First-principles data

## HfO$_{2}$($\bar{1}$11) (monoclinic, hydroxylated, 2.3 terminal OH nm⁻² + 2.3 bridging OH nm⁻²), surface O atom (bonded to H and Hf, and to Mo of the adsorbate; accepting an H bond from O; 0.1 Å above the adsorbate-free surface's top heavy atom) beside intact adsorbed Mo(NtBu)2(NMe2)2, adsorbed at a surface density of 0.57 × 10¹⁴ per cm²
PBEsol ΔSCF on r²SCAN+rVV10 geometries results
remark: its lab check passed, but had no case like this
O 1s core-level binding energy (CLBE, from the surface's pre-adsorption vacuum level, aligned to one measured peak): 536.39 eV
O 1s CLS relative to the substrate component: 1.04 eV